We ran rev-vdW-DF2 on AlCpCl2 adsorbed on Al-terminated Ni2Al3(10-11) (remark: this method missed its lab check on binding energies) and found that its free energy of adsorption with harmonic vibrational contributions at 200 °C and 10 Pa is -1.20 eV, its free energy of adsorption with harmonic vibrational contributions at 300 °C and 10 Pa is -0.94 eV and its free energy of adsorption with harmonic vibrational contributions at 400 °C and 10 Pa is -0.69 eV.
We ran rev-vdW-DF2 on the adsorbate cyclo[C(CH2CH3)(SiI3)CHCHCHCH] on a CoSi2(110) slab with Co and Si both in the terminating layer (remark: this method missed its lab check on binding energies) and found that its free energy of adsorption with harmonic vibrational contributions at 200 °C and 10 Pa is 0.25 eV, its free energy of adsorption with harmonic vibrational contributions at 300 °C and 10 Pa is 0.54 eV and its free energy of adsorption with harmonic vibrational contributions at 400 °C and 10 Pa is 0.83 eV.